First-principles data

With PBEsol, we obtain for the Sr<sub>2</sub>ZnNBi(010) surface [P2<sub>1</sub>/m] (4.2 Å slab) a surface formation energy of 0.61 J m⁻².
With HSE06, we obtain for the (101) surface of CoPd2Al3 [P4/mmm] (11.1 Å film) (remark: doubtful: it includes the strain energy of another functional's geometry) a surface formation energy of 1.94 J m⁻².
Calculations on Pd substituting for Pt in Ca2PtAu [Amm2] (1 in 6) with OFR2 (remark: doubtful: it includes the strain energy of another functional's geometry) yield an energy of substitution of 0.48 eV.
With HSE06, we obtain for Cd at the Si position in zircon (ZrSiO<sub>4</sub>) (1 of 6 replaced) (remark: doubtful: it includes the strain energy of another functional's geometry) an energy of substitution of 12.03 eV.
With PBEsol, we obtain for Sb at the Bi position in Mg<sub>2</sub>InBi [P4/mmm] (1 of 8 replaced) an energy of substitution of -0.13 eV.
With LDA, we obtain for TiIrCoAl [P4mm] (remark: doubtful: it includes the strain energy of another functional's geometry) a formation energy per atom of -0.77 eV/atom.
With HSE06, we obtain for Ag at the Pd position (13-fold site) in Pd<sub>6</sub>Sn<sub>2</sub>Te [P-62m] (1 of 18 replaced) a DOS near E<sub>F</sub> (about ±0.4 eV) of 0.313 states/eV per atom.
With PBEsol, we obtain for W<sub>2</sub>Ru<sub>6</sub>SiGe<sub>3</sub> [I4mm] a formation energy per atom of -0.26 eV/atom.
With LDA, we obtain for the (100) surface of CuMnBiSe3 [P21/m] (15.1 Å film) (remark: not the ground state) a WF of 4.68 eV.
Calculations on a neutral Pd vacancy (site 3 of 3) in Sc6Pd5In [C2/m] (24-atom cell) with r²SCAN+SOC yield a DOS near E<sub>F</sub> (about ±0.4 eV) of 0.667 states/eV per atom.
Calculations on Sn<sub>2</sub>TiO<sub>4</sub> [P4<sub>2</sub>/mbc] with r²SCAN+D3(BJ) yield a formation energy per atom of -2.23 eV/atom.
With PET-OMat-S (machine-learned potential), we obtain for Pd<sub>8</sub>Cd<sub>3</sub>Ga [P1] a mean atomic volume of 16.4 Å³ per atom.